compound  space group  system  method  calculated bandgap [eV]
TiNb5W2C4  Pm  -0.8% uniaxial strain along [001]  PBEsol  0.00